DFT results

We ran ωB97M-V//ωB97X-D3(BJ) on the gas-phase dissociation Si(NEt2)(OMe)2⁺ → Si(NEt2)(OMe)⁺ + OCH3 (remark: not checked against measurements) and found that its energy of dissociation at 0 K is 5.10 eV.
We ran ωB97M-V//ωB97X-D3(BJ) on the gas-phase dissociation TiF4(PMe3)⁺ (in loosely held pieces) → TiF4⁺ + PMe3 (remark: not checked against measurements) and found that its energy of dissociation at 0 K is 7.08 eV.
We ran ωB97M-V//ωB97X-D3(BJ) on the gas-phase reaction MoO₃⁻ → MoO₂⁻ + O (remark: not checked against measurements) and found that its energy of dissociation at 0 K is 6.86 eV.
When the gas-phase dissociation GaCl3(PH3)⁺ (in loosely held pieces) → GaCl2(PH3) + Cl⁺ is calculated with ωB97M-V//ωB97X-D3(BJ) (remark: not checked against measurements; DFT may falsely share the charge between the ion's pieces), the energy of dissociation at 0 K is 7.54 eV.
When the gas-phase dissociation Ge(hmds)⁻ → Ge + hmds⁻ (hmds: bis(trimethylsilyl)amido) is calculated with ωB97M-V//ωB97X-D3(BJ) (remark: not checked against measurements; an atom's spin-orbit lowering may be too small), the energy of dissociation at 0 K is 1.92 eV.
When the gas-phase dissociation MoO2(Me-amd)⁺ → MoO(Me-amd) + O⁺ (Me-amd: N,N'-dimethylacetamidinato) is calculated with ωB97M-V//ωB97X-D3(BJ) (remark: not checked against measurements), the energy of dissociation at 0 K is 13.14 eV.
When the gas-phase dissociation ZrCl3(Me-amd)⁺ → ZrCl3 + Me-amd⁺ (rearranged) (Me-amd: N,N'-dimethylacetamidinato) is calculated with ωB97M-V//ωB97X-D3(BJ) (remark: not checked against measurements), the energy of dissociation at 0 K is 4.67 eV.
When bond cleavage in isolated PI⁻ to give P + I⁻ is calculated with ωB97M-V//ωB97X-D3(BJ) (remark: not checked against measurements), the energy of dissociation at 0 K is 0.68 eV.
When loss of a neutral Y atom from gaseous YF⁺ to give F⁺ is calculated with ωB97M-V//ωB97X-D3(BJ) (remark: not checked against measurements; an atom's spin-orbit lowering may be too small), the energy of dissociation at 0 K is 17.63 eV.
When the gas-phase dissociation BF3(OMe2)⁺ (in loosely held pieces) → BF2(OMe2)⁺ + F is calculated with ωB97M-V//ωB97X-D3(BJ) (remark: not checked against measurements), the energy of dissociation at 0 K is 2.13 eV.
When the gas-phase dissociation AlCl2(NH2)⁻ → AlCl(NH2) + Cl⁻ is calculated with ωB97M-V//ωB97X-D3(BJ) (remark: not checked against measurements), the energy of dissociation at 0 K is 2.10 eV.
We ran ωB97M-V//ωB97X-D3(BJ) on the gas-phase dissociation GeH(OMe)2⁺ → Ge(OMe)2 + H⁺ (remark: not checked against measurements) and found that its energy of dissociation at 0 K is 7.44 eV.
We ran ωB97M-V//ωB97X-D3(BJ) on the gas-phase dissociation TaF5(CO)⁺ (rearranged) → TaF5 + CO⁺ (remark: not checked against measurements) and found that its energy of dissociation at 0 K is 3.08 eV.
We ran ωB97M-V//ωB97X-D3(BJ) on the gas-phase dissociation SiF3(NEt2)⁻ → SiF2(NEt2) + F⁻ (remark: not checked against measurements; the ion is at best metastable; a dipole-bound anion wouldn't show in this basis) and found that its energy of dissociation at 0 K is 2.87 eV.
We ran ωB97M-V//ωB97X-D3(BJ) on MoH(CO)₂⁻(g) → Mo(CO)₂(g) + H⁻(g) (remark: not checked against measurements; a ground state's spin is unsure) and found that its energy of dissociation at 0 K is 3.61 eV.
We ran ωB97M-V//ωB97X-D3(BJ) on the gas-phase dissociation MgCl(OiPr)⁺ → Mg(OiPr) + Cl⁺ (remark: not checked against measurements) and found that its energy of dissociation at 0 K is 8.74 eV.
When the dissociation of gas-phase Ga(NCO)⁻ into Ga and NCO⁻ is calculated with ωB97M-V//ωB97X-D3(BJ) (remark: not checked against measurements), the energy of dissociation at 0 K is 1.40 eV.
We ran ωB97M-V//ωB97X-D3(BJ) on the gas-phase dissociation SeMe(SiH3)⁻ (in loosely held pieces) → Se(SiH3)⁻ + CH3 (remark: not checked against measurements) and found that its energy of dissociation at 0 K is 0.05 eV.
We ran ωB97M-V//ωB97X-D3(BJ) on the gas-phase dissociation CFI⁻ → CI⁻ + F (remark: not checked against measurements) and found that its energy of dissociation at 0 K is 4.86 eV.
We ran ωB97M-V//ωB97X-D3(BJ) on the gas-phase dissociation P(O)H⁺ → PO⁺ + H (remark: not checked against measurements) and found that its energy of dissociation at 0 K is 0.81 eV.
When the dissociation of Re(OH)₄⁺ into Re(OH)₃ and OH⁺ in the gas phase is calculated with ωB97M-V//ωB97X-D3(BJ) (remark: not checked against measurements), the energy of dissociation at 0 K is 9.13 eV.
We ran ωB97M-V//ωB97X-D3(BJ) on the gas-phase dissociation GaMeF⁺ → GaF⁺ + CH3 (remark: not checked against measurements) and found that its energy of dissociation at 0 K is 4.03 eV.
We ran ωB97M-V//ωB97X-D3(BJ) on the gas-phase dissociation YMe3⁺ → YMe2⁺ + CH3 (remark: not checked against measurements) and found that its energy of dissociation at 0 K is 0.73 eV.
When the gas-phase dissociation Ge(NCO)4⁺ → Ge(NCO)3 + NCO⁺ is calculated with ωB97M-V//ωB97X-D3(BJ) (remark: not checked against measurements), the energy of dissociation at 0 K is 4.85 eV.